Calculated properties

With rVV10, we obtain for ordered SnS1.5Se0.5 (P3m1, no. 156) a calculated electronic band gap of 0.73 eV.

With PBE0@PBE, we obtain for Pb3AsPO8 (R3m, no. 160) (at 4 GPa) a calculated electronic band gap of 5.21 eV.